Compound & Symmetry & Method & Remark & Formation energy [eV per atom] \\
\hline
MoW & #40 & DFT-PBE & doubtful: it includes the strain energy of another functional's geometry & 0.1 \\
PdCs$_{2}$I$_{2}$Br$_{4}$ & #139 & DFT (r2SCAN) & - & -1.3 \\
Al$_{5}$P$_{4}$As & #160 & DFT (LDA) & - & -0.6 \\
In2AlPAs2 & Cm & DFT (LDA) & - & -0.3 \\